Calculated properties

compound, symmetry, system, functional, remark, result
Y-Zn compound Y3Zn, No. 123, -, DFT-HSE06, -, DOS within ~0.4 eV of E_F 0.975 states/eV per atom
Mg-La-Bi compound MgLa14Bi, No. 123, "neutral La monovacancy (V(La)) (site 4 of 5), 32-atom supercell", DFT-PBEsol, -, DOS within ~0.4 eV of E_F 1.423 states/eV per atom
HfPd3Te7Se, No. 156, "Ni-for-Pd substitution (Ni(Pd)) (site 3 of 3), on 1 of 9 sublattice sites", rVV10, -, DOS within ~0.4 eV of E_F 0.484 states/eV per atom
Pd2Ge, P31m, "Mn substituting for Ge (site 1 of 2), 1 in 9", OFR2, -, DOS within ~0.4 eV of E_F 0.328 states/eV per atom; spin polarization near the Fermi level 9.47 %; total spin moment per cell 4.765 Bohr magnetons; largest single-site spin moment (m_max) 4.033 Bohr magnetons
La2Cu2P3, P-1, "Sb substituting for P (8-fold site), 1 in 12", DFT-r2SCAN, -, DOS within ~0.4 eV of E_F 0.117 states/eV per atom
Ti4C2SbP, P-6m2, -, MS-PBEl, -, DOS within ~0.4 eV of E_F 0.475 states/eV per atom
Sc-Pd-Ag compound Sc2PdAg, No. 123, "neutral antisite Sc on the Ag sublattice (Sc(Ag)), 32-atom supercell", DFT-PBEsol, "doubtful: the average over energy may be far from the value at the Fermi level itself, and can even change the other way", DOS within ~0.4 eV of E_F 0.928 states/eV per atom
Ca-Pt-Cu-Al compound Ca2Pt3CuAl4, No. 115, "neutral antisite Ca on the Pt sublattice (Ca(Pt)) (4-fold site), 30-atom supercell", DFT (LDA), -, DOS within ~0.4 eV of E_F 0.504 states/eV per atom
SrRuGe3 (strontium ruthenium germanide), No. 194, "neutral Ge interstitial (Ge(i)), 30-atom supercell", DFT-r2SCAN, "doubtful: the average over energy may be far from the value at the Fermi level itself, and can even change the other way", DOS within ~0.4 eV of E_F 0.218 states/eV per atom
Ga5AlN2As4, Cm, "Te substituting for As (site 4 of 4), 1 in 12", DFT-HSE06, -, DOS within ~0.4 eV of E_F 0.089 states/eV per atom
YScSi3Ge3, No. 12, -, DFT-r2SCAN, -, DOS within ~0.4 eV of E_F 0.334 states/eV per atom; alloy formation enthalpy from the C2/m parent compounds Y2Si3Ge3 and Sc2Si3Ge3 17.47 meV atom⁻¹
Zr-Ti-Ir-In compound Zr2TiIr2In3, No. 38, -, optB88-vdW, -, DOS within ~0.4 eV of E_F 0.478 states/eV per atom
Ir8Pt, C2/m, -, DFT (LDA), -, DOS within ~0.4 eV of E_F 1.018 states/eV per atom
EuHgSnS4 (europium mercury tin sulfide), No. 40, -, DFT-HSE06, -, DOS within ~0.4 eV of E_F 0.018 states/eV per atom; largest single-site spin moment (m_max) 6.926 Bohr magnetons
Sr-Mg-Zn-Ga compound SrMgZn2Ga2, No. 12, -, DFT (LDA), -, DOS within ~0.4 eV of E_F 0.399 states/eV per atom
HfTe3 (hafnium telluride), No. 11, "vanadium-for-Hf substitution, on 1 of 8 sublattice sites", r²SCAN+rVV10, -, DOS within ~0.4 eV of E_F 0.288 states/eV per atom; spin polarization near the Fermi level 3.72 %; largest single-site spin moment (m_max) 1.805 Bohr magnetons
LaRu2AlO6 (lanthanum ruthenium aluminum oxide), No. 31, "Ba-for-La substitution (Ba(La)), on 1 of 4 sublattice sites", DFT-PBEsol, -, DOS within ~0.4 eV of E_F 0.636 states/eV per atom
Mg-Mn-Ni compound Mg2MnNi3, No. 194, "neutral antisite Mn on the Ni sublattice (Mn(Ni)), 36-atom supercell", DFT-PBEsol, doubtful, DOS within ~0.4 eV of E_F 0.648 states/eV per atom; spin polarization near the Fermi level 14.76 %; total spin moment per cell 17.46 Bohr magnetons; largest single-site spin moment (m_max) 2.921 Bohr magnetons
AgP2F12, -, "As-for-P substitution (As(P)) in a sheet, on 1 of 6 sublattice sites", DFT-r2SCAN, "doubtful: the average over energy may be far from the value at the Fermi level itself, and can even change the other way", DOS within ~0.4 eV of E_F 0.192 states/eV per atom
C15 ZrCr2, No. 227, -, WC, -, DOS within ~0.4 eV of E_F 0.883 states/eV per atom
LaZr2CrN4 (lanthanum zirconium chromium nitride), No. 11, "O-for-N substitution (O(N)) (next to 1 Cr), on 1 of 16 sublattice sites", r²SCAN+rVV10, -, DOS within ~0.4 eV of E_F 0.452 states/eV per atom
ZrAuCu, P-6m2, "Li substituting for Cu, 1 in 12", DFT-r2SCAN, -, DOS within ~0.4 eV of E_F 0.602 states/eV per atom
Sc-Zr-Cu compound ScZrCu10, No. 47, "neutral Cu monovacancy (V(Cu)) (site 4 of 5), 24-atom supercell", r²SCAN+SOC, -, DOS within ~0.4 eV of E_F 0.637 states/eV per atom
Au9AgIn2, P4/mmm, "neutral Ag interstitial, 24-atom cell", DFT-PBEsol, doubtful, DOS within ~0.4 eV of E_F 0.299 states/eV per atom
ScMnGe, P31m, -, DFT-PBEsol, -, DOS within ~0.4 eV of E_F 0.639 states/eV per atom; spin polarization near the Fermi level -24.35 %; largest single-site spin moment (m_max) 2.231 Bohr magnetons
marcasite-type RuN2, -, -, DFT-HSE06, -, DOS within ~0.4 eV of E_F 0.240 states/eV per atom
TaMo3SSe7, No. 156, "neutral Mo monovacancy (V(Mo)) (site 2 of 3), 36-atom supercell", optB88-vdW, -, DOS within ~0.4 eV of E_F 0.444 states/eV per atom
Pt-Ni-Cu compound Pt2NiCu9, No. 164, -, DFT-HSE06, -, DOS within ~0.4 eV of E_F 0.282 states/eV per atom
ZrNiInSe3 (zirconium nickel indium selenide), No. 63, -, r²SCAN+rVV10, -, DOS within ~0.4 eV of E_F 0.543 states/eV per atom
TiMo2TaS8, P-6m2, -, vdW-DF2, -, DOS within ~0.4 eV of E_F 0.342 states/eV per atom
Cu6InSi, Pmm2, "neutral Si-on-Cu antisite (site 4 of 4), 32-atom cell", DFT-HSE06, -, DOS within ~0.4 eV of E_F 0.207 states/eV per atom
Zr2Cu3Ga, Fmmm, -, DFT-r2SCAN, doubtful, DOS within ~0.4 eV of E_F 0.665 states/eV per atom